{"formula": "MgSnGe2O6", "sg": "R3", "case": "sheet, 3L", "xc": "r2SCAN+rVV10", "remark": "doubtful", "valence band maximum below the vacuum level [eV]": 6.20}
{"formula": "HRhS2", "sg": "Pmn21", "case": "sheet, 1-layer slab", "xc": "r2SCAN+D3(BJ)", "valence band maximum below the vacuum level [eV]": 5.70}
{"formula": "orthorhombic BaSiO3 (001)", "case": "18.7 Å thick film", "xc": "SCAN+rVV10", "valence band maximum below the vacuum level [eV]": 5.19}
{"formula": "In4AlAsSb4", "sg": "Imm2", "case": "(100) surface, 9.0 Å film", "xc": "vdW-DF", "valence band maximum below the vacuum level [eV]": 4.58}
{"formula": "Lu2TlF7", "sg": "Cmmm", "case": "(100) surface, 10.3 Å film", "xc": "DFT-PBEsol", "valence band maximum below the vacuum level [eV]": 7.71}
{"formula": "AsP", "sg": "C2/m", "case": "sheet, 3L", "xc": "DFT-PBEsol", "valence band maximum below the vacuum level [eV]": 4.81}
{"formula": "strontium bismuth bromide (Sr4BiBr5)", "sg": "C2/m", "case": "(010) surface plane, 9.2 Å thick film", "xc": "HISS+SOC", "valence band maximum below the vacuum level [eV]": 3.77}
{"formula": "Pb3Sn2SeTe4 (001)", "sg": "I4/mmm", "case": "15.8 Å thick film", "xc": "DFT-PBEsol", "valence band maximum below the vacuum level [eV]": 3.97}
{"formula": "Ca3SiO4Br2 (010)", "sg": "P-1", "case": "14.6 Å thick film", "xc": "PBEsol+D3", "valence band maximum below the vacuum level [eV]": 5.79}
{"formula": "In3AlAs2Sb2 (11-20)", "sg": "P3m1", "case": "6.6 Å thick film", "xc": "DFT-r2SCAN", "valence band maximum below the vacuum level [eV]": 5.23}
{"formula": "lithium barium tantalum nitride (Li3Ba2TaN4)", "sg": "C2/c", "case": "(001) surface plane, 4.8 Å thick film", "xc": "DFT-PBEsol", "valence band maximum below the vacuum level [eV]": 2.50}
{"formula": "Pb4GeTe5", "sg": "I4", "case": "(110) surface, 14.2 Å film", "xc": "DFT-HSE06", "valence band maximum below the vacuum level [eV]": 4.80}